First-principles data

| compound | space group | case | method | remark | result |
|---|---|---|---|---|---|
| reaction 10 Ti(CH3)Cl3(g) + Si2Cl6(g) + 5 H2(g) → TiSi2(s) + 9 TiCl4(g) + 10 CH4(g) | - | - | ωB97M(2) with measured sublimation enthalpies and rev-vdW-DF2's formation energy of the solid | the same calculation in ωB97M-V missed its lab check | reaction enthalpy at 298 K -10.51 eV |
| cubic Y2O3 | Ia-3 | Al migration by the interstitial mechanism, path: the lowest for long-range travel, charge +1 | HSE06 | not checked against measurements | migration barrier 0.88 eV |
| wurtzite AlN with Ga on 4.17% of the cation sites and Gd on 4.17% of the cation sites | - | stress-free, one quasi-random Al44Ga2Gd2N48 cell, single domain | PBEsol | not checked against measurements | elastic constant C11 349 GPa; elastic constant C12 135 GPa; elastic constant C13 110 GPa; elastic constant C33 332 GPa; elastic constant C44 101 GPa |
| GaP | - | antisite P on the Ga sublattice, charge +1, spin 1/2, about C3v symmetry, nucleus: Ga with 4 P at 2.34 to 2.36 Å, 2.34 Å from the atom with the most spin, mean of 3 alike | HSE06 | - | net spin on the atom (in its Voronoi cell) 0.013 electrons; net s spin on the atom (in its PAW sphere) -0.002 electrons; net p spin on the atom (in its PAW sphere) -0.002 electrons; net d spin on the atom (in its PAW sphere) 0.009 electrons |
| non-crystalline SiO₂ with 2.1 O–Si(CH3)3 and 2.1 OH per nm² | - | one impact of a neutral 25 eV Ar atom, incident along the normal, on a line that passes 1.65 Å from H 1.5 Å above the top and 0.92 Å from O 1.2 Å below the top, slab at 0 K, depths below the host's highest atom, negative above it | r2SCAN molecular dynamics | one trajectory, not a mean; a learned potential made the glass | distance from the projectile to its nearest atom (at 37.4 fs) 1.81 Å; distance from the projectile to its nearest atom (at 40 fs) 1.77 Å; distance from the projectile to its nearest atom (at 77 fs) 2.35 Å; distance from the projectile to its nearest atom (at 136.3 fs) 2.38 Å; distance from the projectile to its nearest atom (at 225 fs) 2.55 Å; distance from the projectile to its nearest atom (at 330.9 fs) 2.31 Å |
| Si(100)-(2×1), with one F on each dimer atom | - | N atom (bonded to 2 C and Zr, and to Si of the surface) of intact adsorbed Zr(NMe2)4, coverage 0.85 per nm² | r2SCAN+rVV10 | at best metastable, as a reacted form is lower | shortest bond length N-C 1.47 Å; longest bond length N-C 1.48 Å; bond length N-Zr 2.42 Å; bond length N-Si (to the surface) 1.83 Å; height above the adsorbate-free surface's top heavy atom 0.4 Å |
| TaSi₂ | P6₂22 | diffusion of interstitial S, at rest S takes a site of Si and pushes that atom out | r2SCAN+rVV10 on rescaled r2SCAN geometries | not checked against measurements; reaching this path from the most stable site may cost more | migration barrier for diffusion in three dimensions (without zero-point energy) 0.81 eV; migration barrier for diffusion in three dimensions (with zero-point energy from r2SCAN) 0.80 eV |
| diffusion of Mo along the Σ11 (113)[11̄0] symmetric tilt GB in fcc Rh | - | - | RPBE | the same calculation in r2SCAN missed its lab check | migration barrier of the pair of substitutional Mo and a vacancy on Rh sites (along [1-10]) 0.97 eV; migration barrier of the pair of substitutional Mo and a vacancy on Rh sites (along [33-2]) 1.85 eV |
| V_Ga near the SiO₂/GaN(11̄00) interface | - | 0.6 Å into the GaN from interface 2, at a site bonded to 3 N + 1 O | HISS | one site in one model; includes a wider rearrangement of the stack; not converged with the cell's size; the same calculation in HSE06 missed its lab check | transition level above valence band of GaN (0/-3) 3.52 eV |
| an O vacancy near the interface of GeO2 on Ge(111) | - | 0.6 Å into the amorphous GeO2 from interface 1, at a site bonded to 2 Ge | HSE06 | one site in one model | net spin moment (charge state 0) 0.00 μB; shortest distance across the vacancy, Ge-Ge (charge state 0) 2.56 Å |
| α-As2Te3 | C2/m | Cd on As's site, on the 4i site with 6 Te neighbours at a mean 2.87 Å, in the growth that favours it most, with chemical potentials relative to the elements of -1.03 eV for Cd and -0.02 eV for As | r2SCAN+rVV10 with HSE06 band edges + a hydrogenic model with r2SCAN's band mass | not checked against measurements | formation energy with Fermi level at valence band top (charge 0) 0.89 eV |
| Pd interstitial in a-HfO₂ | - | charge -1, Fermi level at mid-gap, mean over cells' lowest sites | PBEsol on r2SCAN geometries | not checked against measurements; a learned potential made the glass; an electronic state is unsure; the glass settled further in some cells | solution energy (against bulk Pd) 2.97 eV; solution energy (against a free Pd atom) -1.47 eV |
| pristine m-ZrO₂(1̄11) | - | ordered monolayer of the thiol C12H23F3S (R-SH → RS* + H*, R = 12,12,12-trifluorododecyl, H* on a surface anion), 2.25 molecules per nm², 1 per cell | rev-vdW-DF2 | this kind of calculation missed its lab check | monolayer thickness (from the uncoated surface's top atom to the molecules', not counting H) 8.5 Å |
| amorphous In-Ga-Zn-O (In:Ga:Zn = 3:1:2) | - | In atom (neighbours O at 2.06, 2.06, 2.11, 2.22 and 2.25 Å; nearest metal Zn at 3.11 Å; 2.53 Å from the defect) at interstitial H (charge +1; as a hydroxyl; nearest metals Zn at 2.5 Å, In at 2.5 Å, In at 2.8 Å, In at 2.9 Å and Ga at 2.9 Å) | r2SCAN | such values missed their lab check, which had only other elements; a learned potential made the glass | quadrupole coupling C_Q of ¹¹⁵In 325 MHz; field-gradient asymmetry η 0.62 |
| hydroxylated β-Ga₂O₃(010) at a terminal OH coverage of 5.8 nm⁻² and a bridging OH coverage of 5.8 nm⁻² | - | C atom (in C4H10AlO; bonded to 3 H and C; one of 2 alike) of the adsorbed product of the step O-H* + AlMe2(OiPr) → O-AlMe(OiPr)* + CH4, coverage 0.73 per nm² | PBEsol ΔSCF on r2SCAN+rVV10 geometries | not checked against measurements; the product may have lower forms | core-level C 1s binding-energy shift (relative to C bonded to 3 H and C in gaseous AlMe2(OiPr)) -0.65 eV |
| HfZrO₄ | Pc | Ta–H defect pair (Ta_Hf–Hᵢ), net spin 0 μB at charge 0 and 1 μB at charge -1, in a metastable form at charge -1 | HISS | such values missed their lab check | vertical emission energy if radiative (electron capture at charge 0) 0.18 eV; vertical photoionization energy (electron release from charge -1) 2.11 eV |
| amorphous In-Zn-O with In:Zn = 1:5 | - | In atom (bonded to 5 O; to 6 O without the defect; 2.50 Å from the defect) at an O vacancy holding one H (charge +1; as H on metal; the missing O was bonded to 2 In and 1 Zn; nearest metals Zn at 2.0 Å, In at 2.1 Å, In at 2.5 Å, Zn at 2.8 Å and Zn at 3.2 Å) | LAK on r2SCAN geometries | such values missed their lab check, which had only other elements; a learned potential made the glass | quadrupole coupling C_Q of ¹¹⁵In 211 MHz |
| first transition state in the aqueous oxidation of the Si-Ge bond of Si(OH)-Ge at a corner of a ten-atom cage cut from silicon and capped with H, as on a (111) face, with Si elsewhere (a cluster model of SiGe) by HO2⁻ | - | 3 further explicit waters, etchant at 1 mol/L, multistep oxidation; at this point: Si-O forms | ωB97M-V/SMD//B3LYP-D4 | - | Si-Ge Wiberg bond order (bond to the leaving group) 0.88; intrinsic atomic orbital charge on the central Si 0.63 e; intrinsic atomic orbital charge on the leaving Ge 0.01 e; Si-O Wiberg bond order (forming bond) 0.11 |
| isolated Fe adatom on the bare RuAl(110) surface | - | - | transition-state theory on rev-vdW-DF2 | the same calculation in r2SCAN+rVV10 missed its lab check on barriers | rate per path of hopping in the easiest direction (25 °C) 0.019 s⁻¹; rate per path of hopping in the easiest direction (100 °C) 14 s⁻¹; rate per path of hopping in the easiest direction (250 °C) 26000 s⁻¹; rate per path of hopping in the easiest direction (400 °C) 1.7e+06 s⁻¹ |
| wurtzite GaN | P63mc | Cd on Ga's site next to Zn on Ga's site, charge -1, spin 1/2, about C1 symmetry, nucleus: Ga with 4 N at 1.92 to 1.96 Å, 3.54 Å from the atom with the most spin | r2SCAN on HSE06 geometries | the isotropic part lacks core polarization; in a test radical the isotropic part was over 25% off the all-electron value | isotropic ⁶⁹Ga hyperfine coupling a -26.8 MHz; axial ⁶⁹Ga hyperfine coupling b (A∥ = a + 2b) 0.56 MHz |
| amorphous Ga-Zn-O with Ga:Zn = 2:1 | - | O atom (bonded to 1 Ga and 2 Zn; 2.98 Å from the defect) at an O vacancy (charge +2; the missing O was bonded to 2 Ga and 1 Zn; nearest metals Ga at 2.3 Å, Zn at 2.3 Å, Ga at 2.4 Å, Ga at 3.1 Å and Ga at 3.4 Å) | r2SCAN | not checked against measurements; a learned potential made the glass; without the cell's charged background, about 0.2 eV higher per unit of positive charge; with the core hole its sign may differ | initial-state O 1s binding-energy shift (relative to its element's mean in the defect-free film) -0.57 eV; initial-state O 1s binding-energy shift (relative to the same atom without the defect) 0.31 eV |
| Co₂Si | Pnma | random substitution of silicon by cobalt, 3.1 per 100 lattice sites, or 9% of the Si sites, begun with parallel moments | PBEsol | - | shortest distance from Si to the nearest Si 2.99 Å; shortest distance from Si to the nearest Co 2.25 Å; shortest distance from Co to the nearest Co 2.29 Å |
| silicon nitride wet-etch step in which water, aided by H₃PO₄, cleaves the Si-N bond of the model cluster Si(NH₂)₃-NHSiH₃ in aqueous solution | - | 3 further explicit waters, etchant at 1 mol/L, associative path | ωB97M-V/SMD//B3LYP-D4 | this method missed its lab check | electronic energy of the first intermediate relative to the separated reactants (adduct) -101.6 kJ/mol; electronic energy of the second transition state relative to the separated reactants (2 H transfers) -81.7 kJ/mol; electronic energy of the second intermediate relative to the separated reactants (adduct) -151.1 kJ/mol; electronic energy of the third transition state relative to the separated reactants (H transfer) -116.3 kJ/mol |
| surface reaction SiCl₂_ad → SiCl_ad + Cl_ad on Si-terminated Mo₃Si(110) in the presence of 8.9 coadsorbed C per nm² | - | 1.35 nm² cell | harmonic transition-state theory on RPBE//rev-vdW-DF2 | the surface itself rearranges; the layer rearranges into a higher form than its reference, and a lower one may exist; the saddle has no imaginary mode on a rigid slab; may include a further rebuilding of the surface | log10 of the backward rate constant in s⁻¹ (300 °C, per site at unit coverages) 6.1 |